First-principles data

r²SCAN predicts that grain-boundary diffusion of Al vacancies along the Σ3 (111)[1-10] symmetric tilt boundary of CsCl-type NiAl (remark: not checked against measurements) has a diffusion barrier along [1-10] of 1.69 eV, a diffusion barrier along [11-2] of 1.69 eV, a migration barrier along the easiest direction, referenced to bulk of -0.30 eV and a migration barrier in the easiest direction minus the bulk's, plus the segregation energy of -0.51 eV.
r²SCAN gives vacancy-mediated As diffusion on the N sublattice in cubic ZrN (path: the lowest for long-range travel) (remark: not checked against measurements) a migration energy ΔEm of 3.65 eV.
r²SCAN gives a Ti vacancy (V_{Ti}) in TiAl3 in No. 139 (D022 structure) (remark: this method missed its lab check on diffusion in compounds) a migration barrier in the basal plane of 2.87 eV and a Q⊥c (formation plus migration), stoichiometric crystal at 300 °C of 4.36 eV.
GGA-PBEsol predicts that vacancy-mediated Nb diffusion on the Co sublattice in hcp Co in No. 194 (path: the lowest for long-range travel) has a migration energy ΔEm of 1.27 eV.
optB86b-vdW on r2SCAN geometries predicts that Si migration by the vacancy mechanism in WSi2 in I4/mmm (self-diffusion) (remark: not checked against measurements; activation energies built on it missed their lab check) has a migration energy in the (001) plane of 0.61 eV and an upper bound on the 3D migration barrier of 1.06 eV.
GGA-PBEsol gives diffusion of the Si self-interstitial along the coincidence interface of C54 TiSi2(001) with bcc Ta(110) (matched at 6:15 surface cells, rotated by 10.7°, Ta strained by 1.6% and 0.2%, with a the shortest axis and c the longest) (remark: the same calculation in r2SCAN missed its lab check; an idealized interface; metastable, as the host can rebuild around the defect; may depend on the cell's width) a diffusion barrier along [110] of 1.15 eV, a migration barrier in the plane, perpendicular to [110] of 1.15 eV, a migration barrier along the easiest direction, referenced to bulk of 1.06 eV and a migration barrier in the easiest direction minus the bulk's, plus the segregation energy of -0.84 eV.
r²SCAN predicts that vacancy-mediated Ti diffusion on the Zr sublattice in monoclinic ZrO2 in No. 14 (path: the lowest for long-range travel along one line, charge -4) (remark: not checked against measurements) has a migration energy ΔEm of 2.30 eV.
r²SCAN predicts that the silicon vacancy on the silicon-terminated (011) face of RhSi in the MnP structure (ideal cut, lowest-energy termination) (remark: this method missed its lab check on pure metals' adatoms) has a diffusion barrier Em along [100] of 2.44 eV, an activation energy for diffusion along [100] (formation + migration), stoichiometric crystal at 300 °C of 3.76 eV, a migration barrier across [100] of 1.59 eV and an activation energy for diffusion perpendicular to [100] (formation + migration), stoichiometric crystal at 300 °C of 2.91 eV.
RPBE gives Si_Rh-V_Rh pair in Rh2Si in No. 62 (remark: the same calculation in r2SCAN missed its lab check on diffusion in compounds) an Em (∥ a) of 1.22 eV, a Qa (E_f + Em), stoichiometric crystal at 300 °C of 4.81 eV, an activation energy for a-axis migration, measured from the lowest-lying metastable configuration on the path of 1.18 eV, a migration energy along the b axis of 0.98 eV, an activation energy for diffusion along b (formation + migration), stoichiometric crystal at 300 °C of 4.58 eV and a migration energy along b, referenced to the lowest-energy metastable state on the migration path of 0.94 eV.
r²SCAN predicts that interstitial Si diffusion in MoN in No. 62 (axes b < c < a) (remark: not checked against measurements; the perfect host can distort, which makes this less sure) has a diffusion barrier along [010] of 1.85 eV, a migration energy in the (100) plane of 1.87 eV, an activation energy for migration in three dimensions of 2.92 eV and a formation energy of the highest transition state for Si migration, referenced to bulk Si of 8.25 eV.
GGA-PBEsol predicts that the surface vacancy on fcc Ir(100) (ideal cut) (remark: the same calculation in r2SCAN missed its lab check on pure metals' adatoms) has a migration activation energy of 1.69 eV and an activation energy of diffusion, formation plus migration of 2.52 eV.
HSE06 predicts that interstitial Ar diffusion in baddeleyite-type HfO2 (path: the lowest for long-range travel within one plane, charge 0) (remark: not checked against measurements) has a migration energy ΔEm of 2.53 eV, a migration volume (positive if pressure raises the barrier) of 9.6 Å3, a biaxial strain sensitivity of the activation energy for migration, (001) plane, tension positive of -226 meV/% and a strain sensitivity of the diffusion (migration) barrier, ∂Em/∂ε, uniaxial stress along [100], tension positive of -82 meV/%.
GGA-PBEsol predicts that Zr–Al vacancy pair in AlZr3 in No. 221 (remark: the same calculation in r2SCAN missed its lab check on diffusion in compounds; a lower path may exist) has a migration energy ΔEm of 1.71 eV and an activation enthalpy of diffusion, ΔHf + ΔHm, at stoichiometry and 300 °C of 5.96 eV.
RPBE predicts that an adsorbed silicon atom on the Si-terminated surface of (021)-oriented C49 HfSi2 (top atoms shifted to the lowest form found in the cut's own cell) (remark: the same calculation in r2SCAN missed its lab check on pure metals' adatoms; uses lower magnetic states in which it wasn't relaxed) has a diffusion barrier Em along [100] of 0.34 eV, an activation energy for diffusion along [100] (formation + migration), stoichiometric crystal at 300 °C of 0.58 eV and a migration energy in the [100] direction referenced to the lowest metastable state on the path of 0.21 eV.
r²SCAN gives interstitial Sn diffusion in wurtzite AlN in No. 186 (path: the lowest for long-range travel within one plane, charge 0) (remark: depends on the cell's size; not checked against measurements) a migration energy ΔEm of 1.35 eV.
GGA-PBEsol predicts that diffusion of the O vacancy in bulk corundum Al2O3 (charge +2) (remark: not checked against measurements; no finite-size charge correction) has an activation barrier for migration of 1.85 eV.
r²SCAN predicts that interstitial Cl diffusion in B1 MgO (path: the lowest for long-range travel, charge +1) (remark: not checked against measurements) has a migration energy ΔEm of 2.08 eV, a migration volume (positive if pressure raises the barrier) of -0.7 Å3, a dE_m/dε for in-plane biaxial strain, (001) plane (ε > 0 in tension, min. over orientations) of -147 meV/%, a biaxial strain sensitivity of the activation energy for migration, (001) plane, tension positive, signed maximum over orientations of 89 meV/%, a smallest signed change in migration barrier per unit tensile strain over all orientations, uniaxial stress along [110] of -135 meV/% and a (∂Em/∂ε)_max over orientations, uniaxial stress along [110], tension positive of 43 meV/%.
GGA-PBEsol predicts that the self-adatom on the (11-20) surface of hexagonal close-packed ruthenium (ideal cut) (remark: the same calculation in r2SCAN missed its lab check; uses lower magnetic states in which it wasn't relaxed; this ideal face wouldn't be stable in equilibrium) has a diffusion barrier Em along [001] of 0.84 eV and a migration barrier across [001] of 1.45 eV.
optB86b-vdW on r2SCAN geometries gives Co diffusion by exchange with a vacancy in Mo2C in No. 60 (on Mo's site, paired with a vacancy of Mo, axes a < c < b) (remark: not checked against measurements; a lower path may be missing; activation energies built on it missed their lab check) a diffusion barrier along [001] of 2.55 eV, an upper bound on Em for in-plane migration in (010) of 2.86 eV and an energy of the highest solute–vacancy exchange transition state above the lowest-energy solute–vacancy pair of 1.96 eV.
RPBE on r2SCAN geometries gives interstitial W diffusion in TiC in No. 225 (remark: not checked against measurements; a lower, disordered structure isn't counted) an activation energy for migration in three dimensions of 1.73 eV, a formation energy of the highest transition state for W migration, referenced to bulk W of 10.26 eV, a true interstitial energy above the ground-state configuration on a host lattice site of 1.28 eV and an interstitial migration energy Em along a path that never takes a substitutional site of 1.25 eV.
r²SCAN predicts that diffusion of the Si vacancy along the coincidence interface of tetragonal MoSi2(110) with Ta-terminated WC-type TaN(0001) (matched at 4:9 surface cells, rotated by 0.1°, TaN strained by 2.8% and 2.5%) (remark: this method missed its lab check; an idealized interface) has a diffusion barrier along [-111] of 1.24 eV, a migration barrier in the plane, perpendicular to [-111] of 1.45 eV, a migration barrier along the easiest direction, referenced to bulk of 0.66 eV and a migration barrier in the easiest direction minus the bulk's, plus the segregation energy of -1.28 eV.
RPBE on r2SCAN geometries gives Ta migration by the interstitial mechanism in TiSi2 in Fddd (axes a < b < c) (remark: not checked against measurements; a lower, disordered structure isn't counted) a diffusion barrier along [101] of 1.38 eV, an activation energy for migration in three dimensions of 1.56 eV, a formation energy of the highest transition state for Ta migration, referenced to bulk Ta of 4.19 eV, a true interstitial energy above the ground-state configuration on a host lattice site of 0.37 eV and an interstitial migration energy Em along a path that never takes a substitutional site of 1.20 eV.
RPBE+D4 gives diffusion of the Co self-interstitial in bulk B20 CoSi (remark: the same calculation in r2SCAN missed its lab check; not relaxed in its magnetic state) an activation barrier for migration of 1.32 eV.
r²SCAN gives interstitial Li diffusion in ordered Hf0.5Zr0.5O2 in No. 7 (an ordered alloy, path: the lowest for long-range travel along one line, charge +1) (remark: not checked against measurements) a migration energy ΔEm of 1.19 eV.
PBEsol on r2SCAN geometries predicts that Ru migration by the interstitial mechanism in ZrB2 in P6/mmm (remark: not checked against measurements) has a migration energy in the (001) plane of 2.20 eV, an activation energy for migration in three dimensions of 2.89 eV, a true interstitial energy above the ground-state configuration on a host lattice site of 1.77 eV and an interstitial migration energy Em along a path that never takes a substitutional site of 0.43 eV.
GGA-PBEsol predicts that diffusion of the interstitial H along the Σ9 (221)[1-10] symmetric tilt grain boundary in diamond-cubic Si (charge +1) (remark: not checked against measurements; no finite-size charge correction) has a diffusion barrier along [1-10] of 0.54 eV, a diffusion barrier along [11-4] of 0.65 eV and a migration barrier along the easiest direction, referenced to bulk of 0.22 eV.
RPBE on r2SCAN geometries predicts that Ag diffusion by exchange with a vacancy in NiSi in No. 62 (on Ni's site, paired with a vacancy of Ni, axes b < a < c) (remark: not checked against measurements; an upper bound; activation energies built on it missed their lab check) has a diffusion barrier along [010] of 2.39 eV, an upper bound on the 3D migration barrier of 2.45 eV and an energy of the highest solute–vacancy exchange transition state above the lowest-energy solute–vacancy pair of 1.01 eV.
RPBE on r2SCAN geometries predicts that Ru diffusion by exchange with a vacancy in Ti2N in No. 136 (on Ti's site, paired with a vacancy of Ti) (remark: not checked against measurements; activation energies built on it missed their lab check) has an activation energy for migration in three dimensions of 2.60 eV and an energy of the highest solute–vacancy exchange transition state above the lowest-energy solute–vacancy pair of 2.60 eV.
r²SCAN predicts that Ag diffusion by exchange with a vacancy in Ta2N in No. 162 (on Ta's site, paired with a vacancy of Ta) (remark: not checked against measurements; activation energies built on it missed their lab check) has a migration energy in the (001) plane of 4.05 eV, an upper bound on the 3D migration barrier of 4.20 eV and an energy of the highest solute–vacancy exchange transition state above the lowest-energy solute–vacancy pair of 0.87 eV.
r²SCAN predicts that Os vacancy in OsSi in Pm-3m (remark: this method missed its lab check on diffusion in compounds; uses lower magnetic states in which it wasn't relaxed) has a migration energy ΔEm of 4.76 eV and an activation enthalpy of diffusion, ΔHf + ΔHm, at stoichiometry and 300 °C of 5.64 eV.
HSE06 predicts that O migration by the interstitial mechanism in beta-Si3N4 in P63/m (path: the lowest for long-range travel along one line, charge -2) (remark: not checked against measurements) has a migration energy ΔEm of 0.56 eV.
r²SCAN predicts that interstitial Na diffusion in rutile GeO2 (path: the lowest for long-range travel along one line, charge +1) (remark: not checked against measurements) has a migration energy ΔEm of 0.24 eV, a migration volume (positive if pressure raises the barrier) of 0.8 Å3, a biaxial strain sensitivity of the activation energy for migration, (001) plane, tension positive of -39 meV/% and a strain sensitivity of the diffusion (migration) barrier, ∂Em/∂ε, uniaxial stress along [100], tension positive of -10 meV/%.